{"compound": "Gd4TiO4Se4", "space_group": "C2/m, monoclinic", "method": "DFT-r2SCAN", "first-neighbor distance r(Ti–O) [angstrom]": 1.90, "first-neighbor distance r(Gd–O) [angstrom]": 2.25, "first-neighbor distance r(Ti–Se) [angstrom]": 2.64, "first-neighbor distance r(Gd–Se) [angstrom]": 3.04}
{"compound": "Li2Cu2O(SO4)2", "space_group": "P42, tetragonal", "method": "DFT-r2SCAN", "first-neighbor distance r(S–O) [angstrom]": 1.46, "first-neighbor distance r(Li–O) [angstrom]": 1.90, "first-neighbor distance r(Cu–O) [angstrom]": 1.92}
{"compound": "CsHS2O7", "space_group": "P-1, triclinic", "method": "DFT-r2SCAN", "first-neighbor distance r(H–O) [angstrom]": 1.02, "first-neighbor distance r(S–O) [angstrom]": 1.42, "first-neighbor distance r(Cs–O) [angstrom]": 3.10}
{"compound": "BaBiVO5", "space_group": "P-1", "method": "DFT-r2SCAN", "first-neighbor distance r(V–O) [angstrom]": 1.68, "first-neighbor distance r(Bi–O) [angstrom]": 2.09, "first-neighbor distance r(Ba–O) [angstrom]": 2.69}
{"compound": "PtCrSbO6", "space_group": "P42nm, tetragonal", "method": "r2SCAN+U", "first-neighbor distance r(Cr–O) [angstrom]": 1.97, "first-neighbor distance r(Sb–O) [angstrom]": 1.98, "first-neighbor distance r(Pt–O) [angstrom]": 2.00}
{"compound": "MgSn2O5", "space_group": "Cmcm", "method": "DFT-r2SCAN", "first-neighbor distance r(Mg–O) [angstrom]": 1.97, "first-neighbor distance r(Sn–O) [angstrom]": 1.99}
{"compound": "NaBS2O8", "space_group": "P2/c", "method": "DFT-r2SCAN", "first-neighbor distance r(S–O) [angstrom]": 1.43, "first-neighbor distance r(B–O) [angstrom]": 1.46, "first-neighbor distance r(Na–O) [angstrom]": 2.32}
{"compound": "Ba2BiSbO6", "space_group": "R-3, rhombohedral", "method": "DFT-r2SCAN", "first-neighbor distance r(Sb–O) [angstrom]": 2.00, "first-neighbor distance r(Bi–O) [angstrom]": 2.32, "first-neighbor distance r(Ba–O) [angstrom]": 2.77}
{"compound": "InMoO4F", "space_group": "C2/m, monoclinic", "method": "DFT-r2SCAN", "first-neighbor distance r(Mo–O) [angstrom]": 1.76, "first-neighbor distance r(In–F) [angstrom]": 2.10}
{"compound": "LaYO3 (lanthanum yttrium oxide)", "space_group": "C2, monoclinic", "method": "DFT-r2SCAN", "first-neighbor distance r(Y–O) [angstrom]": 2.26, "first-neighbor distance r(La–O) [angstrom]": 2.35}
{"compound": "CaMoF6", "space_group": "R-3, rhombohedral", "method": "r2SCAN+U", "first-neighbor distance r(Mo–F) [angstrom]": 1.96, "first-neighbor distance r(Ca–F) [angstrom]": 2.25}
{"compound": "demicheleite-(I) (BiSI)", "space_group": "Pnma", "method": "r2SCAN+rVV10", "first-neighbor distance r(Bi–S) [angstrom]": 2.60, "first-neighbor distance r(Bi–I) [angstrom]": 3.21}
{"compound": "Ba2BiInSe5", "space_group": "Cmc21, orthorhombic", "method": "r2SCAN+rVV10", "first-neighbor distance r(In–Se) [angstrom]": 2.55, "first-neighbor distance r(Bi–Se) [angstrom]": 2.73, "first-neighbor distance r(Ba–Se) [angstrom]": 3.26}
{"compound": "Pb(AsF6)F", "space_group": "P-1, triclinic", "method": "r2SCAN+rVV10", "first-neighbor distance r(As–F) [angstrom]": 1.73, "first-neighbor distance r(Pb–F) [angstrom]": 2.29}
{"compound": "MgCd2S3", "space_group": "Cmc21, orthorhombic", "method": "DFT-r2SCAN", "first-neighbor distance r(Mg–S) [angstrom]": 2.44, "first-neighbor distance r(Cd–S) [angstrom]": 2.54}
{"compound": "Ba3In2O5Te", "space_group": "P4/mmm, tetragonal", "method": "DFT-r2SCAN", "first-neighbor distance r(In–O) [angstrom]": 2.07, "first-neighbor distance r(Ba–O) [angstrom]": 2.72, "first-neighbor distance r(Ba–Te) [angstrom]": 3.61}
{"compound": "YBO2Se", "space_group": "Cmc21, orthorhombic", "method": "DFT-r2SCAN", "first-neighbor distance r(B–O) [angstrom]": 1.32, "first-neighbor distance r(Y–O) [angstrom]": 2.29, "first-neighbor distance r(Y–Se) [angstrom]": 2.82}
{"compound": "CaGa2O4", "space_group": "P21/c", "method": "DFT-r2SCAN", "first-neighbor distance r(Ga–O) [angstrom]": 1.83, "first-neighbor distance r(Ca–O) [angstrom]": 2.27}
{"compound": "GeSiSe3", "space_group": "C2/m", "method": "r2SCAN+rVV10", "first-neighbor distance r(Si–Se) [angstrom]": 2.24, "first-neighbor distance r(Ge–Se) [angstrom]": 2.52}
{"compound": "NbP (niobium phosphide)", "space_group": "I41md, tetragonal", "method": "DFT-r2SCAN", "first-neighbor distance r(Nb–P) [angstrom]": 2.54}
{"compound": "CeRuPO", "space_group": "P4/nmm", "method": "DFT-r2SCAN", "first-neighbor distance r(Ru–P) [angstrom]": 2.31, "first-neighbor distance r(Ce–O) [angstrom]": 2.34}
{"compound": "LiSr3TaO6", "space_group": "R-3c", "method": "DFT-r2SCAN", "first-neighbor distance r(Ta–O) [angstrom]": 2.00, "first-neighbor distance r(Li–O) [angstrom]": 2.30, "first-neighbor distance r(Sr–O) [angstrom]": 2.47}
{"compound": "NaAl(CO3)(OH)2 (dihydroxyaluminum sodium carbonate)", "space_group": "Imma, orthorhombic", "method": "DFT-r2SCAN", "first-neighbor distance r(H–O) [angstrom]": 0.98, "first-neighbor distance r(C–O) [angstrom]": 1.26, "first-neighbor distance r(Al–O) [angstrom]": 1.88, "first-neighbor distance r(Na–O) [angstrom]": 2.38}
{"compound": "Sr3Ga2N4", "space_group": "Pnna", "method": "DFT-r2SCAN", "first-neighbor distance r(Ga–N) [angstrom]": 1.96, "first-neighbor distance r(Sr–N) [angstrom]": 2.49}
{"compound": "BaSr2O3", "space_group": "P-3m1, trigonal", "method": "DFT-r2SCAN", "first-neighbor distance r(Sr–O) [angstrom]": 2.61, "first-neighbor distance r(Ba–O) [angstrom]": 2.72}
{"compound": "TbCl2F", "space_group": "C2/c, monoclinic", "method": "DFT-r2SCAN", "first-neighbor distance r(Tb–F) [angstrom]": 2.17, "first-neighbor distance r(Tb–Cl) [angstrom]": 2.80}
{"compound": "NH4B3O5", "space_group": "C2/c, monoclinic", "method": "DFT-r2SCAN", "first-neighbor distance r(N–H) [angstrom]": 1.02, "first-neighbor distance r(B–O) [angstrom]": 1.36}
{"compound": "SbS", "space_group": "P-3m1, trigonal", "method": "r2SCAN+rVV10", "first-neighbor distance r(Sb–S) [angstrom]": 2.67, "nearest-neighbour Sb–Sb distance [angstrom]": 2.83}
{"compound": "Ca5Si2N6", "space_group": "C2/c", "method": "DFT-r2SCAN", "first-neighbor distance r(Si–N) [angstrom]": 1.71, "first-neighbor distance r(Ca–N) [angstrom]": 2.31}
{"compound": "monoclinic iron phosphate", "space_group": "P21/c, monoclinic", "method": "r2SCAN+U", "first-neighbor distance r(P–O) [angstrom]": 1.52, "first-neighbor distance r(Fe–O) [angstrom]": 1.87}
{"compound": "CuMnAsO6", "space_group": "P-31c, trigonal", "method": "r2SCAN+U", "first-neighbor distance r(As–O) [angstrom]": 1.83, "first-neighbor distance r(Mn–O) [angstrom]": 1.87, "first-neighbor distance r(Cu–O) [angstrom]": 2.04}
{"compound": "Pb2Ti4O9F2", "space_group": "C2/m, monoclinic", "method": "DFT-r2SCAN", "first-neighbor distance r(Ti–O) [angstrom]": 1.76, "first-neighbor distance r(Ti–F) [angstrom]": 2.29, "first-neighbor distance r(Pb–F) [angstrom]": 2.42}